Computed values

With r2SCAN with HSE06 band edges, we obtain for tin-site nickel in N4 Si1 Sn1 Zn2 (space group Pmn2_1) (remark: further charges may be stable) a PL FWHM (300 K, electron capture, initial charge 0) of 0.34 eV. Calculations on diffusion of interstitial magnesium in zincblende BAs (doubly positive) with HSE06 yield a migration barrier in all three dimensions of 2.14 eV.